Computed values

Crystal  Space group  System  Method  Remark  Result  observed
delta′-NbN  P63/mmc  (10-10) surface, 10.1 Å film  r2SCAN+rVV10  -  workfunction 4.09 eV  NbN (phase not stated): work function = 3.92 eV
In3GaSe4  Cm  -  PBE+D3(BJ)  -  formation energy per atom -0.48 eV per atom  -
orthorhombic copper germanium selenide  -  (100) facet, film thickness 10.1 Å  PBE  doubtful  density of electronic states g(E) within roughly 0.2 eV on either side of the Fermi level 0.231 states/eV per atom  -
rucklidgeite (PbBi2Te4)  -  two-dimensional crystal, 2L  HSE06  -  E_vac − E_VBM 5.38 eV  -
B4N2PAs  P3m1  -  SevenNet-0 (machine-learned potential)  doubtful: it relaxed to a cell whose proportions differ from the given one's by over 8%  V/N 9.0 Å³/atom  -
Cu4OS  P-43m  (110) facet, film thickness 9.6 Å  PBE+U  doubtful: it includes the strain energy of another functional's geometry  surface energy γ 0.53 J/m^2  -
NiCu2  Immm  -  PBEsol  -  cell parameter a 2.483 Å; lattice parameter b 3.524 Å; lattice constant c 7.467 Å; mass density 9.445 g/cc; average distance from each atom to its closest neighbor 2.476 Å; shortest nearest-neighbor distance 2.472 Å  -
molybdic oxide-II  -  point defect V_Mo^×, 32 atoms per supercell  r2SCAN+rVV10  -  average outward displacement of the defect's nearest neighbors -0.562 Å; largest atomic shift in the host crystal 1.730 Å  -
Cd4Hg2Se5S  P3m1  -  PET-OMat-S (machine-learned potential)  -  V/N 29.6 Å³/atom  -
D022 niobium trialuminide  -  (100) facet, film thickness 3.8 Å  PBEsol  -  density of electronic states g(E) within roughly 0.2 eV on either side of the Fermi level 0.986 states/eV per atom  -
Nb2V2CN3  Imm2  -  r2SCAN+SOC  doubtful  density of electronic states g(E) within roughly 0.4 eV on either side of the Fermi level 0.423 states/eV per atom  -
platinum diarsenide  -  film, in (001) orientation,, thickness: approx. 11 Å  PBE  -  workfunction 4.63 eV  -
Zr3TaSi2Ge2  Fmmm  -  r2SCAN  -  density of electronic states g(E) within roughly 0.4 eV on either side of the Fermi level 0.420 states/eV per atom  -
IrPtAl2  P4/mmm  -  r2SCAN+rVV10  -  density of electronic states g(E) within roughly 0.4 eV on either side of the Fermi level 0.226 states/eV per atom  -
In2GaSe2S  Cm  -  MACE-MPA-0+D3(BJ) (machine-learned potential)  -  formation energy per atom -0.55 eV per atom  -
CoNiSi2  Pmc2_1  -  PET-OMat-S (machine-learned potential)  -  V/N 11.9 Å³/atom  -
hafnium mononitride  P6_3/mmc  (10-10) facet, film thickness 10.8 Å  PBEsol  -  surface energy γ 2.42 J/m^2  -
Sc3NSe3  P-62m  -  PBE+D3(BJ)  -  density of electronic states g(E) within roughly 0.4 eV on either side of the Fermi level 0.098 states/eV per atom  -
CoFe  P-6m2  (11-20) facet, film thickness 3.6 Å  PBEsol  doubtful  net magnetic moment μ 2.25 μ_B/atom  -
Hf3S5Te  -  point defect Bi_Te in a sheet, on 1 of 4 sublattice sites  PBE  doubtful  total spin moment per cell 1 Bohr magnetons; largest single-site spin moment (m_max) 0.279 Bohr magnetons  -
TiMoSi4  F222  (110) facet, film thickness 6.0 Å  LDA  -  surface energy γ 2.72 J/m^2  -
Ti2SiGe  Pmmm  Zn substituting for Si, 1 in 8  r2SCAN  -  density of electronic states g(E) within roughly 0.4 eV on either side of the Fermi level 0.576 states/eV per atom  -
nickel  Fm-3m  (001) facet, film thickness 10.6 Å  LDA  doubtful  density of states at the Fermi energy 1.850 states/eV per atom  -
wurtzite boron nitride  -  point defect V_N^×, 36 atoms per supercell  PBEsol  -  total spin moment per cell 0.968 Bohr magnetons; largest single-site spin moment (m_max) 0.279 Bohr magnetons  -